Simulation summary

1. monoclinic ordered PdGe0.25Si0.75 in Pm: LDA density of states within about 0.2 eV of the Fermi level 0.292 states/eV per atom
2. trigonal C2 Mo3 N2 Nb1 in P3m1, +2.4% (0001) biaxial strain: PBE density of states within about 0.2 eV of the Fermi level 0.303 states/eV per atom, energy relative to the unstrained cell 23.97 meV/atom, mean in-plane stress, positive in tension 14.55 GPa
3. trigonal Ge1 S1 Se3 Sn1 in P3m1, -2.4% (0001) biaxial strain: PBE theoretical band gap 0.00 eV
4. orthorhombic La1 Na1 O6 Zr2 in Pmm2, pressurized to 3 GPa: PBE volume 14.0 Å³/atom
5. β-MgPd3 in Pm-3m: r2SCAN lattice constant a 3.933 Å, density 9.380 g/cm³, mean distance to the nearest neighbour 2.781 Å
6. Sr2RuSnO6 in Fm-3m: RPBE net moment 0.20 μB/atom
7. tetragonal Co1 Ni2 Ru1 Si8 in P4mm, +1% (001) biaxial strain: PET-OMat-S (machine-learned potential) volume 13.7 Å³/atom
8. HfTi6C7 in R-3m, -4.5% biaxial strain in the (0001) plane: r2SCAN density of states within about 0.4 eV of the Fermi level 0.140 states/eV per atom
9. rhombohedral Ba2 La1 O6 Ta1 in R-3, pressurized to 16 GPa: GW (G0W0@PBE) theoretical band gap 5.09 eV
10. δ-HfN, uniaxial [001] strain of -3%: PBEsol density of states within about 0.2 eV of the Fermi level 0.287 states/eV per atom, mean Fermi velocity 11.19 10⁵ m/s, energy relative to the unstrained cell 22.23 meV/atom, uniaxial stress, positive in tension -21.11 GPa
11. monoclinic In1 N3 Sc2 in C2/m, uniaxial [001] strain of -1.5%: PBEsol longest distance from In to its first shell of neighbours 2.312 Å, mean transverse strain 0.354 %
12. Au2O3I in R-3m: PBEsol lattice constant a 6.719 Å, lattice constant c 15.60 Å, density 9.291 g/cm³, mean distance to the nearest neighbour 2.201 Å, shortest distance from O to its first shell of neighbours 2.029 Å, longest distance from O to its first shell of neighbours 2.245 Å
13. monoclinic Li1 P1 S3 in C2/m: rev-vdW-DF2 (remark: doubtful) hole mass (harmonic mean over directions) 1.103 m_e
14. monoclinic ordered Sn0.5Si0.5O2 in P2_1, +1.8% [100]/[010] shear strain: HSE06@PBE theoretical band gap 4.20 eV
15. AlBNP in R3m: revPBE+D3(BJ) (remark: doubtful: it includes the strain energy of another functional's geometry) energy of formation -0.79 eV/atom
16. rhombohedral Au4 Be1 O6 in R-3m: SevenNet-l3i5 (machine-learned potential) lowest optical phonon at the zone centre (negative if imaginary) -206.4 cm⁻¹